Calculated properties

## rubidium potassium silver antimonide (Rb<sub>2</sub>KAg<sub>3</sub>Sb<sub>2</sub>) (R-3m), +1% (10-10) biaxial strain
r2SCAN meta-GGA results
remark: doubtful
orientationally averaged effective hole mass (harmonic average): 0.733 m₀

## Zn<sub>3</sub>Pb<sub>5</sub>Se<sub>4</sub>Te<sub>4</sub> (Cm)
DFT-LDA results
orientationally averaged effective hole mass (harmonic average): 0.503 m₀

## lanthanum scandium aluminum oxide (LaScAl<sub>2</sub>O<sub>6</sub>) (Imm2), -1.6% (001) biaxial strain
DFT (PBEsol) results
orientationally averaged effective hole mass (harmonic average): 1.026 m₀
ΔE vs. the undeformed cell: 6.734 meV/atom
direction-averaged in-plane stress σ<sub>ip</sub> (positive for tension): -6.445 GPa

## gurimite (Ba<sub>3</sub>V<sub>2</sub>O<sub>8</sub>), (0001) biaxial strain, ε<sub>∥</sub> = +2%, ε<sub>⊥</sub> = 0
r2SCAN meta-GGA results
orientationally averaged effective hole mass (harmonic average): 2.386 m₀
direction-averaged in-plane stress σ<sub>ip</sub> (positive for tension): 3.010 GPa

## scheelite-type CaMoO<sub>4</sub>, +1.6% (100) biaxial strain
LAK results
orientationally averaged effective hole mass (harmonic average): 2.172 m₀
ΔE vs. the undeformed cell: 3.202 meV/atom
direction-averaged in-plane stress σ<sub>ip</sub> (positive for tension): 2.349 GPa

## Cu3ClI2 (Imm2)
TASK results
orientationally averaged effective hole mass (harmonic average): 0.711 m₀

## cubic CaSiO<sub>3</sub> perovskite (Pm-3m)
rMGGAC results
orientationally averaged effective hole mass (harmonic average): 0.885 m₀

## Ba2PbZr3O9 (C2), +2.4% biaxial strain in the (100) plane
r2SCAN meta-GGA results
remark: doubtful
orientationally averaged effective hole mass (harmonic average): 1.172 m₀

## strontium titanium lead oxide (Sr<sub>2</sub>TiPbO<sub>6</sub>) (R-3)
DFT-LDA results
remark: doubtful
orientationally averaged effective hole mass (harmonic average): 1.092 m₀

## Na<sub>2</sub>PbSiSe<sub>4</sub> (I-42m)
MVS results
orientationally averaged effective hole mass (harmonic average): 0.850 m₀

## copper manganese iodide (Cu<sub>2</sub>MnI<sub>4</sub>) (Fmm2), in the Cu<sub>2</sub>CoI<sub>4</sub> lattice
r2SCAN meta-GGA results
orientationally averaged effective hole mass (harmonic average): 0.773 m₀
maximum site-projected spin moment: 4.385 Bohr magnetons

## dry ice (CO<sub>2</sub>), at 6 gigapascals
TASK results
orientationally averaged effective hole mass (harmonic average): 3.422 m₀